First-principles data

P-3m1 Pt2Al3(01-12) under a thin melt-quenched SiO2 layer, 40 atoms/nm² layer, averaged over 2 samples, 151 Å² surface cell / r²SCAN + Boltzmann transport (remark: this method missed its lab check on pure metals; a learned potential made the layer) / surface diffuseness 1 − p (0 = fully specular) 0.884 / current-direction-averaged slope of film resistivity versus inverse thickness per surface, thick-film limit 25.51 μΩ cm nm / thickness-normalised excess resistivity Δρ·d for one surface of a thick film, current in the [2-1-10] direction 21.05 μΩ cm nm / thickness-normalised excess resistivity Δρ·d for one surface of a thick film, current in the [01-1-1] direction 29.97 μΩ cm nm
hcp Ru(11-20) after random deposition of 3.8 O atoms per nm² and a subsequent anneal, mean of 2 realizations, slab cross-section 80 Å² / r²SCAN + Boltzmann transport (remark: this method missed its lab check) / surface diffuseness 1 − p (0 = fully specular) 0.726 / current-direction-averaged slope of film resistivity versus inverse thickness per surface, thick-film limit 5.59 μΩ cm nm / thickness-normalised excess resistivity Δρ·d for one surface of a thick film, current in the [0001] direction 3.10 μΩ cm nm / thickness-normalised excess resistivity Δρ·d for one surface of a thick film, current in the [1-100] direction 8.08 μΩ cm nm
Al-terminated C15 Al2La(100) with a flat, clean surface, (1×1) surface cell / r²SCAN + Boltzmann transport (remark: this method missed its lab check on pure metals) / surface diffuseness 1 − p (0 = fully specular) 0.414 / current-direction-averaged slope of film resistivity versus inverse thickness per surface, thick-film limit 12.95 μΩ cm nm / size-effect resistivity increase × thickness for one surface (thick film, J ∥ lower-ρ axis of an orthogonal in-plane pair) 12.56 μΩ cm nm / per-surface coefficient of the 1/d term in the resistivity of a thick film of thickness d, along the more resistive of two perpendicular in-plane axes 13.34 μΩ cm nm / unrelaxed 1 − p, with p the Fuchs specularity parameter (0 for specular reflection) 0.327 / dρ/d(1/t) per surface in the thick-film limit for specularity parameter p = 0 31.26 μΩ cm nm
CsCl-type RuAl(110) with 4.0 Cl atoms per nm², deposited at random and annealed, mean of 2 samples, 101 Å² surface cell / LAK + Boltzmann transport (remark: the same calculation in r2SCAN missed its lab check on pure metals) / surface diffuseness 1 − p (0 = fully specular) 0.623 / current-direction-averaged slope of film resistivity versus inverse thickness per surface, thick-film limit 6.82 μΩ cm nm / thickness-normalised excess resistivity Δρ·d for one surface of a thick film, current in the [001] direction 3.50 μΩ cm nm / thickness-normalised excess resistivity Δρ·d for one surface of a thick film, current in the [1-10] direction 10.15 μΩ cm nm
uncoated, contaminant-free fcc Cu(111) with an atomically flat surface, (1×1) surface cell / LAK + Boltzmann transport (remark: the same calculation in r2SCAN missed its lab check) / surface diffuseness 1 − p (0 = fully specular) 0.202 / thickness-normalised excess resistivity Δρ·d for one surface of a thick film 2.38 μΩ cm nm / unrelaxed 1 − p, with p the Fuchs specularity parameter (0 for specular reflection) 0.202 / dρ/d(1/t) per surface in the thick-film limit for specularity parameter p = 0 11.74 μΩ cm nm
Al/Cu-terminated Pmmn Cu3Al(010) with a flat, clean surface, primitive surface cell, with the a axis shorter than b / r²SCAN + Boltzmann transport (remark: this method missed its lab check on pure metals) / surface diffuseness 1 − p (0 = fully specular) 0.154 / current-direction-averaged slope of film resistivity versus inverse thickness per surface, thick-film limit 2.16 μΩ cm nm / thickness-normalised excess resistivity Δρ·d for one surface of a thick film, current in the [100] direction 1.33 μΩ cm nm / thickness-normalised excess resistivity Δρ·d for one surface of a thick film, current in the [001] direction 3.00 μΩ cm nm / unrelaxed 1 − p, with p the Fuchs specularity parameter (0 for specular reflection) 0.155 / dρ/d(1/t) per surface in the thick-film limit for specularity parameter p = 0 14.02 μΩ cm nm
fcc Cu(111) under a thin melt-quenched Si3N4 layer, layer of 47 atoms per nm², mean of 2 samples, 89 Å² surface cell / r²SCAN + Boltzmann transport (remark: this method missed its lab check; a learned potential made the layer) / surface diffuseness 1 − p (0 = fully specular) 0.920 / thickness-normalised excess resistivity Δρ·d for one surface of a thick film 10.73 μΩ cm nm
C/Mo3Si(100) (A15, Mo/Si termination, 1 adatom/cell), slab cell with in-plane area A = 95 Å^2 / r²SCAN + Boltzmann transport (remark: this method missed its lab check on pure metals) / surface diffuseness 1 − p (0 = fully specular) 0.575 / current-direction-averaged slope of film resistivity versus inverse thickness per surface, thick-film limit 11.47 μΩ cm nm / size-effect resistivity increase × thickness for one surface (thick film, J ∥ lower-ρ axis of an orthogonal in-plane pair) 11.44 μΩ cm nm / per-surface coefficient of the 1/d term in the resistivity of a thick film of thickness d, along the more resistive of two perpendicular in-plane axes 11.50 μΩ cm nm / diffuse surface scattering cross section per defect 44.6 Å² / ρt (defective) − ρt (clean), scaled to an areal defect density of 1 nm⁻² 8.90 μΩ cm nm
Rh-terminated CsCl-type RhAl(111) with a flat, clean surface, primitive surface cell / r²SCAN + Boltzmann transport (remark: this method missed its lab check on pure metals) / surface diffuseness 1 − p (0 = fully specular) 0.497 / thickness-normalised excess resistivity Δρ·d for one surface of a thick film 14.10 μΩ cm nm / unrelaxed 1 − p, with p the Fuchs specularity parameter (0 for specular reflection) 0.497 / dρ/d(1/t) per surface in the thick-film limit for specularity parameter p = 0 28.36 μΩ cm nm
MnP-type PdSi(010) with one adsorbed Cl atom per cell, 137 Å² surface cell / PBEsol + Boltzmann transport (remark: the same calculation in r2SCAN missed its lab check on pure metals) / surface diffuseness 1 − p (0 = fully specular) 0.611 / current-direction-averaged slope of film resistivity versus inverse thickness per surface, thick-film limit 14.29 μΩ cm nm / thickness-normalised excess resistivity Δρ·d for one surface of a thick film, current in the [100] direction 11.21 μΩ cm nm / thickness-normalised excess resistivity Δρ·d for one surface of a thick film, current in the [001] direction 17.35 μΩ cm nm / diffuse surface scattering cross section per defect 23.7 Å² / ρt (defective) − ρt (clean), scaled to an areal defect density of 1 nm⁻² 5.55 μΩ cm nm
Pnma Rh2Si(010) with a flat, clean surface, primitive surface cell / r²SCAN + Boltzmann transport (remark: this method missed its lab check on pure metals) / surface diffuseness 1 − p (0 = fully specular) 0.458 / current-direction-averaged slope of film resistivity versus inverse thickness per surface, thick-film limit 10.76 μΩ cm nm / thickness-normalised excess resistivity Δρ·d for one surface of a thick film, current in the [100] direction 15.42 μΩ cm nm / thickness-normalised excess resistivity Δρ·d for one surface of a thick film, current in the [001] direction 6.26 μΩ cm nm / unrelaxed 1 − p, with p the Fuchs specularity parameter (0 for specular reflection) 0.480 / dρ/d(1/t) per surface in the thick-film limit for specularity parameter p = 0 23.51 μΩ cm nm
fcc Rh(111) with 4.0 O atoms per nm², deposited at random and annealed, mean of 2 samples, 100 Å² surface cell / LAK + Boltzmann transport (remark: the same calculation in r2SCAN missed its lab check) / surface diffuseness 1 − p (0 = fully specular) 0.908 / thickness-normalised excess resistivity Δρ·d for one surface of a thick film 4.70 μΩ cm nm
D513 Cu2Al3(11-20) with one adsorbed N atom per cell, slab cell with in-plane area A = 142 Å^2 / r²SCAN + Boltzmann transport (remark: this method missed its lab check on pure metals; a wider cell would probably scatter more) / surface diffuseness 1 − p (0 = fully specular) 0.607 / current-direction-averaged slope of film resistivity versus inverse thickness per surface, thick-film limit 17.26 μΩ cm nm / thickness-normalised excess resistivity Δρ·d for one surface of a thick film, current in the [0001] direction 21.37 μΩ cm nm / thickness-normalised excess resistivity Δρ·d for one surface of a thick film, current in the [1-100] direction 13.12 μΩ cm nm / diffuse surface scattering cross section per defect 42.8 Å² / ρt (defective) − ρt (clean), scaled to an areal defect density of 1 nm⁻² 12.16 μΩ cm nm
CsCl-structured NiAl(110) with 1 N adatom/cell, slab cell with in-plane area A = 93 Å^2 / PBEsol + Boltzmann transport (remark: the same calculation in r2SCAN missed its lab check on pure metals) / surface diffuseness 1 − p (0 = fully specular) 0.557 / current-direction-averaged slope of film resistivity versus inverse thickness per surface, thick-film limit 7.67 μΩ cm nm / thickness-normalised excess resistivity Δρ·d for one surface of a thick film, current in the [001] direction 4.14 μΩ cm nm / thickness-normalised excess resistivity Δρ·d for one surface of a thick film, current in the [1-10] direction 11.26 μΩ cm nm / diffuse surface scattering cross section per defect 33.9 Å² / ρt (defective) − ρt (clean), scaled to an areal defect density of 1 nm⁻² 4.67 μΩ cm nm
atomic nitrogen on cubic fluorite AuAl2(110) at a coverage of one adatom per cell, slab cell with in-plane area A = 153 Å^2 / PBEsol + spin-orbit coupling + Boltzmann transport (remark: the same calculation in r2SCAN missed its lab check on pure metals; the bare face reconstructs in this cell; includes a change of the whole surface's reconstruction) / surface diffuseness 1 − p (0 = fully specular) 0.672 / current-direction-averaged slope of film resistivity versus inverse thickness per surface, thick-film limit 13.41 μΩ cm nm / thickness-normalised excess resistivity Δρ·d for one surface of a thick film, current in the [1-10] direction 15.10 μΩ cm nm / thickness-normalised excess resistivity Δρ·d for one surface of a thick film, current in the [001] direction 11.72 μΩ cm nm / diffuse surface scattering cross section per defect 61.5 Å² / ρt (defective) − ρt (clean), scaled to an areal defect density of 1 nm⁻² 12.26 μΩ cm nm
Al-terminated θ-CuAl2(001) under a thin melt-quenched TiN layer, 44 atoms/nm² layer, averaged over 2 samples, 144 Å² surface cell / LAK + Boltzmann transport (remark: the same calculation in r2SCAN missed its lab check on pure metals; a learned potential made the layer; so thin a layer can crystallize, which makes the result depend on the cell) / surface diffuseness 1 − p (0 = fully specular) 0.653 / thickness-normalised excess resistivity Δρ·d for one surface of a thick film 13.21 μΩ cm nm
Si-terminated fluorite CoSi2(111) with one adsorbed Si atom per cell, cut with its top layer 0.77 Å above the next (Co) layer, 147 Å² surface cell / r²SCAN + Boltzmann transport (remark: this method missed its lab check on pure metals) / surface diffuseness 1 − p (0 = fully specular) 0.473 / thickness-normalised excess resistivity Δρ·d for one surface of a thick film 8.93 μΩ cm nm / diffuse surface scattering cross section per defect 23.4 Å² / ρt (defective) − ρt (clean), scaled to an areal defect density of 1 nm⁻² 4.41 μΩ cm nm
tungsten (110) surface (bcc) with one chemisorbed or physisorbed fluorine atom per cell, slab cell with in-plane area A = 114 Å^2 / PBEsol + Boltzmann transport (remark: the same calculation in r2SCAN missed its lab check) / surface diffuseness 1 − p (0 = fully specular) 0.254 / current-direction-averaged slope of film resistivity versus inverse thickness per surface, thick-film limit 3.41 μΩ cm nm / thickness-normalised excess resistivity Δρ·d for one surface of a thick film, current in the [001] direction 4.04 μΩ cm nm / thickness-normalised excess resistivity Δρ·d for one surface of a thick film, current in the [1-10] direction 2.78 μΩ cm nm / diffuse surface scattering cross section per defect 22.1 Å² / ρt (defective) − ρt (clean), scaled to an areal defect density of 1 nm⁻² 2.97 μΩ cm nm
D022 Al3Hf(112) with one adsorbed H atom per cell, slab cell with in-plane area A = 116 Å^2 / r²SCAN + Boltzmann transport (remark: this method missed its lab check on pure metals) / surface diffuseness 1 − p (0 = fully specular) 0.801 / current-direction-averaged slope of film resistivity versus inverse thickness per surface, thick-film limit 21.23 μΩ cm nm / thickness-normalised excess resistivity Δρ·d for one surface of a thick film, current in the [11-1] direction 24.80 μΩ cm nm / thickness-normalised excess resistivity Δρ·d for one surface of a thick film, current in the [1-10] direction 17.63 μΩ cm nm / diffuse surface scattering cross section per defect 11.2 Å² / ρt (defective) − ρt (clean), scaled to an areal defect density of 1 nm⁻² 2.96 μΩ cm nm
body-centred cubic molybdenum (100) substrate with a thin melt-quenched SiO2 coating, 40 atoms/nm² layer, averaged over 2 samples, 159 Å² surface cell / r²SCAN + Boltzmann transport (remark: this method missed its lab check; a learned potential made the layer; the bare face reconstructs in this cell) / surface diffuseness 1 − p (0 = fully specular) 0.828 / thickness-normalised excess resistivity Δρ·d for one surface of a thick film 10.59 μΩ cm nm
fcc Al(111) roughened by 0.5 monolayer of its own atoms on random lattice sites, mean of 2 samples, 111 Å² surface cell / LAK + Boltzmann transport (remark: the same calculation in r2SCAN missed its lab check) / surface diffuseness 1 − p (0 = fully specular) 0.937 / thickness-normalised excess resistivity Δρ·d for one surface of a thick film 9.06 μΩ cm nm
fcc Ir(110) with a flat, clean surface, 125 Å² surface cell / r²SCAN + Boltzmann transport (remark: this method missed its lab check) / surface diffuseness 1 − p (0 = fully specular) 0.477 / current-direction-averaged slope of film resistivity versus inverse thickness per surface, thick-film limit 3.33 μΩ cm nm / thickness-normalised excess resistivity Δρ·d for one surface of a thick film, current in the [1-10] direction 2.33 μΩ cm nm / thickness-normalised excess resistivity Δρ·d for one surface of a thick film, current in the [001] direction 4.33 μΩ cm nm / unrelaxed 1 − p, with p the Fuchs specularity parameter (0 for specular reflection) 0.457 / dρ/d(1/t) per surface in the thick-film limit for specularity parameter p = 0 6.99 μΩ cm nm
Si-terminated fluorite NiSi2(111) with an ordered adlayer of one H atom per primitive surface cell, cleaved so that the top layer lies 0.78 Å above the next layer, (Ni), 1×1 cell / r²SCAN + Boltzmann transport (remark: this method missed its lab check on pure metals; the layer's order was imposed; the layer has no moiré or disorder to scatter from) / surface diffuseness 1 − p (0 = fully specular) 0.499 / thickness-normalised excess resistivity Δρ·d for one surface of a thick film 15.14 μΩ cm nm
thin melt-and-quench SiOCH overlayer on the (110) surface of CsCl-type NiAl, 61 atoms/nm² layer, averaged over 2 samples, 93 Å² surface cell / LAK + Boltzmann transport (remark: the same calculation in r2SCAN missed its lab check on pure metals; a learned potential made the layer) / surface diffuseness 1 − p (0 = fully specular) 0.893 / current-direction-averaged slope of film resistivity versus inverse thickness per surface, thick-film limit 12.43 μΩ cm nm / thickness-normalised excess resistivity Δρ·d for one surface of a thick film, current in the [001] direction 8.67 μΩ cm nm / thickness-normalised excess resistivity Δρ·d for one surface of a thick film, current in the [1-10] direction 16.20 μΩ cm nm
Si-terminated MnP-type IrSi(001) with a flat, clean surface, cut with its top layer 0.79 Å above the next (Si) layer, primitive surface cell / PBEsol + spin-orbit coupling + Boltzmann transport (remark: the same calculation in r2SCAN missed its lab check on pure metals) / surface diffuseness 1 − p (0 = fully specular) 0.419 / current-direction-averaged slope of film resistivity versus inverse thickness per surface, thick-film limit 31.11 μΩ cm nm / thickness-normalised excess resistivity Δρ·d for one surface of a thick film, current in the [010] direction 0.27 μΩ cm nm / thickness-normalised excess resistivity Δρ·d for one surface of a thick film, current in the [100] direction 61.98 μΩ cm nm / unrelaxed 1 − p, with p the Fuchs specularity parameter (0 for specular reflection) 0.447 / dρ/d(1/t) per surface in the thick-film limit for specularity parameter p = 0 74.23 μΩ cm nm
Al-terminated C2/m CuAl(001) with 15.8 O atoms per nm², deposited at random and annealed, mean of 2 samples, cut with its top layer 0.22 Å above the next (Al) layer, termination variant 1, 146 Å² surface cell, cell with β = 125° / PBEsol + Boltzmann transport (remark: the same calculation in r2SCAN missed its lab check on pure metals; the bare face reconstructs in this cell) / surface diffuseness 1 − p (0 = fully specular) 0.578 / current-direction-averaged slope of film resistivity versus inverse thickness per surface, thick-film limit 13.40 μΩ cm nm / thickness-normalised excess resistivity Δρ·d for one surface of a thick film, current in the [010] direction 9.38 μΩ cm nm / thickness-normalised excess resistivity Δρ·d for one surface of a thick film, current in the [100] direction 17.39 μΩ cm nm
Al termination of θ-CuAl2(100) at an adsorbate coverage of one F atom per simulation cell, as-cut d_12 = 1.09 Å, second layer (Al), 115 Å² surface cell / LAK + Boltzmann transport (remark: the same calculation in r2SCAN missed its lab check on pure metals; the bare face reconstructs in this cell) / surface diffuseness 1 − p (0 = fully specular) 0.488 / current-direction-averaged slope of film resistivity versus inverse thickness per surface, thick-film limit 7.26 μΩ cm nm / thickness-normalised excess resistivity Δρ·d for one surface of a thick film, current in the [001] direction 6.06 μΩ cm nm / thickness-normalised excess resistivity Δρ·d for one surface of a thick film, current in the [010] direction 8.47 μΩ cm nm / diffuse surface scattering cross section per defect 0.8 Å² / ρt (defective) − ρt (clean), scaled to an areal defect density of 1 nm⁻² 0.11 μΩ cm nm
CsCl-type IrAl(110) + 4.0 O/nm² (random deposition, annealed), mean of 2 realizations, slab cross-section 101 Å² / LAK + Boltzmann transport (remark: the same calculation in r2SCAN missed its lab check on pure metals; a wider cell would probably scatter more) / surface diffuseness 1 − p (0 = fully specular) 0.481 / current-direction-averaged slope of film resistivity versus inverse thickness per surface, thick-film limit 23.50 μΩ cm nm / thickness-normalised excess resistivity Δρ·d for one surface of a thick film, current in the [001] direction 14.28 μΩ cm nm / thickness-normalised excess resistivity Δρ·d for one surface of a thick film, current in the [1-10] direction 33.00 μΩ cm nm
body-centred cubic molybdenum (211) substrate with a thin melt-quenched MoO2 coating, 41 atoms/nm² layer, averaged over 2 samples, 146 Å² surface cell / PBEsol + Boltzmann transport (remark: the same calculation in r2SCAN missed its lab check; a learned potential made the layer; a lower electronic state was found but not used) / surface diffuseness 1 − p (0 = fully specular) 0.716 / current-direction-averaged slope of film resistivity versus inverse thickness per surface, thick-film limit 7.98 μΩ cm nm / thickness-normalised excess resistivity Δρ·d for one surface of a thick film, current in the [1-1-1] direction 6.80 μΩ cm nm / thickness-normalised excess resistivity Δρ·d for one surface of a thick film, current in the [01-1] direction 9.15 μΩ cm nm
Si-terminated fluorite CoSi2(111) under a thin melt-quenched SiC layer, 44 at./nm² overlayer, 2-sample average, terminating plane 0.77 Å above the next (Co) plane as cut, in-plane cell area 147 Å² / LAK + Boltzmann transport (remark: the same calculation in r2SCAN missed its lab check on pure metals; a learned potential made the layer) / surface diffuseness 1 − p (0 = fully specular) 0.822 / thickness-normalised excess resistivity Δρ·d for one surface of a thick film 15.66 μΩ cm nm
Al-terminated P63/mmc Al3Ir(0001) with a flat, clean surface, cut with its top layer 1.32 Å above the next (Al/Ir) layer, primitive surface cell / r²SCAN + Boltzmann transport (remark: this method missed its lab check on pure metals) / surface diffuseness 1 − p (0 = fully specular) 0.002 / thickness-normalised excess resistivity Δρ·d for one surface of a thick film 0.17 μΩ cm nm / unrelaxed 1 − p, with p the Fuchs specularity parameter (0 for specular reflection) 0.003 / dρ/d(1/t) per surface in the thick-film limit for specularity parameter p = 0 79.05 μΩ cm nm
thin melt-and-quench TaN overlayer on the (010) surface of MnP-type NiSi, 44 atoms/nm² layer, averaged over 2 samples, 114 Å² surface cell / PBEsol + Boltzmann transport (remark: the same calculation in r2SCAN missed its lab check on pure metals; a learned potential made the layer) / surface diffuseness 1 − p (0 = fully specular) 0.919 / current-direction-averaged slope of film resistivity versus inverse thickness per surface, thick-film limit 19.98 μΩ cm nm / thickness-normalised excess resistivity Δρ·d for one surface of a thick film, current in the [100] direction 15.18 μΩ cm nm / thickness-normalised excess resistivity Δρ·d for one surface of a thick film, current in the [001] direction 24.78 μΩ cm nm